Crystal & Space group & System & Functional & Remark & Result \\
\hline
chalcopyrite CdSiAs$_2$ & - & - & PBE & - & volume 24.8 Å³ per atom \\
InGa3Al2N6 & P3m1 & - & PBE & - & calculated band gap 1.09 eV \\
ZrTi$_2$VC$_4$ & No. 47 & biaxially strained by -1.2% in the (001) plane & PBEsol & - & density of states within about 0.2 eV of the Fermi level 0.313 states/eV per atom \\
Ag$_2$AuAsCl$_6$ & No. 225 & - & WC & doubtful: it includes the strain energy of another functional's geometry & formation energy -0.24 eV per atom \\